DFT results

Crystal  Space group  Functional  Result
tetragonal ZnIrNi₆  P4/mmm, no. 123  DFT (r2SCAN)  electric field gradient (EFG) Vzz at zinc nuclei 0.49 ×10²¹ V/m²; ηQ(Zn) 0.00; magnitude of CQ(Zn) 1.45 MHz; highest Zn NQR frequency 0.434 MHz
rhombohedral WCs₆Cl₁₂  R3̄, no. 148  r2SCAN+rVV10  electric field gradient (EFG) Vzz at cesium nuclei -6.30 ×10²¹ V/m²; ηQ(Cs) 0.19; magnitude of CQ(Cs) 0.522 MHz; highest Cs NQR frequency 0.112 MHz; electric field gradient (EFG) Vzz at tungsten nuclei 0.049 ×10²¹ V/m²; ηQ(W) 0.00
monoclinic GaPt₂Zr₂  C2/c, no. 15  DFT (r2SCAN)  electric field gradient (EFG) Vzz at zirconium nuclei 3.24 ×10²¹ V/m²; ηQ(Zr) 0.41; magnitude of CQ(Zr) 13.8 MHz; highest Zr NQR frequency 4.01 MHz; electric field gradient (EFG) Vzz at gallium nuclei -2.00 ×10²¹ V/m²; ηQ(Ga) 0.46
tetragonal BiSc₈Sb₅  I4̄, no. 82  DFT (r2SCAN)  electric field gradient (EFG) Vzz at bismuth nuclei 11.6 ×10²¹ V/m²; ηQ(Bi) 0.00; magnitude of CQ(Bi) 118 MHz; highest Bi NQR frequency 19.7 MHz
triclinic Pu₃CoRb₂O₁₂  P1̄, no. 2  r2SCAN+U  electric field gradient (EFG) Vzz at rubidium nuclei -4.20 ×10²¹ V/m²; ηQ(Rb) 0.18; magnitude of CQ(Rb) 13.6 MHz; highest Rb NQR frequency 6.81 MHz; electric field gradient (EFG) Vzz at cobalt nuclei 4.46 ×10²¹ V/m²; ηQ(Co) 0.58
tetragonal RhFeYbGe₂  I4̄m2, no. 119  DFT (r2SCAN)  electric field gradient (EFG) Vzz at iron nuclei -2.49 ×10²¹ V/m²; ηQ(Fe) 0.00; electric field gradient (EFG) Vzz at rhodium nuclei 0.96 ×10²¹ V/m²; ηQ(Rh) 0.78; electric field gradient (EFG) Vzz at germanium nuclei 5.70 ×10²¹ V/m²; ηQ(Ge) 0.80
rhombohedral MnNa₂GeBr₆  R3, no. 146  r2SCAN+U+rVV10  electric field gradient (EFG) Vzz at manganese nuclei 0.35 ×10²¹ V/m²; ηQ(Mn) 0.00; magnitude of CQ(Mn) 2.76 MHz; highest Mn NQR frequency 0.829 MHz; electric field gradient (EFG) Vzz at germanium nuclei -0.056 ×10²¹ V/m²; ηQ(Ge) 0.92
monoclinic La₄SiPTe₂  P2/m, no. 10  r2SCAN+rVV10  electric field gradient (EFG) Vzz at silicon nuclei 0.42 ×10²¹ V/m²; ηQ(Si) 0.05; electric field gradient (EFG) Vzz at phosphorus nuclei 0.49 ×10²¹ V/m²; ηQ(P) 0.80
orthorhombic Cu₃Sc₂  Cmce, no. 64  DFT (r2SCAN)  electric field gradient (EFG) Vzz at scandium nuclei -1.41 ×10²¹ V/m²; ηQ(Sc) 0.33; magnitude of CQ(Sc) 7.48 MHz; highest Sc NQR frequency 1.59 MHz
orthorhombic GaRu₃Mn₂  Cmmm, no. 65  DFT (r2SCAN)  electric field gradient (EFG) Vzz at manganese nuclei -0.76 ×10²¹ V/m²; ηQ(Mn) 0.71; magnitude of CQ(Mn) 6.08 MHz; highest Mn NQR frequency 1.69 MHz; electric field gradient (EFG) Vzz at gallium nuclei 2.04 ×10²¹ V/m²; ηQ(Ga) 0.46
tetragonal ZnCo₅Nb₂B₂  P4/mbm, no. 127  DFT (r2SCAN)  electric field gradient (EFG) Vzz at niobium nuclei 5.19 ×10²¹ V/m²; ηQ(Nb) 0.32; magnitude of CQ(Nb) 40.2 MHz; highest Nb NQR frequency 6.64 MHz; electric field gradient (EFG) Vzz at zinc nuclei 2.18 ×10²¹ V/m²; ηQ(Zn) 0.00
tetragonal MoFr₂OF₅  I4mm, no. 107  r2SCAN+U  electric field gradient (EFG) Vzz at oxygen nuclei -5.46 ×10²¹ V/m²; ηQ(O) 0.00; magnitude of CQ(O) 3.38 MHz; highest O NQR frequency 1.01 MHz